{"compound": "vacant Zr site in amorphous ZrB₂", "system": "site-averaged", "method": "PBEsol on r2SCAN geometries", "remark": "not checked against measurements; a learned potential made the glass; sites were chosen for an easy hop of the host's atom", "formation energy (against bulk Zr) [eV]": 4.53}
{"compound": "PH2 adsorbed on Ru/Si-terminated CsCl-type RuSi(110)", "method": "optB88-vdW//rev-vdW-DF2", "remark": "the same calculation in rev-vdW-DF2 missed its lab check", "formation energy (against PH3(g) and H2(g)) [eV]": -1.30}
{"compound": "a Si vacancy near the interface of Si3N4 on Si(001)", "system": "5.5 Å into the Si from interface 2, at a site bonded to 4 Si, Fermi level at the VBM of Si, against Si", "method": "HSE06", "remark": "one site in one model; not checked against measurements", "formation energy (charge 0) [eV]": 2.62, "formation energy (charge -1) [eV]": 3.70, "formation energy (charge -2) [eV]": 5.00}
{"compound": "Ir(CH₃C(CH₂)CH₃)F₅ adsorbed on a (110)-oriented IrAl substrate with a mixed Al/Ir terminating layer", "method": "RPBE//rev-vdW-DF2", "remark": "the same calculation in rev-vdW-DF2 missed its lab check", "formation energy (against Ir(s), CH4(g), HF(g) and H2(g)) [eV]": 5.49}